Calculated properties

r2SCAN+rVV10 gives non-polar orthorhombic (Pbcn) HfO2 with Sr on 3.12% of the cation sites and W on 3.12% of the cation sites (stress-free, one quasi-random Hf30SrWO64 cell) a mean Bader charge of Sr of 1.61 e, a mean Bader charge of Hf of 2.73 e, a mean Bader charge of W of 3.17 e and a mean Bader charge of O of -1.36 e.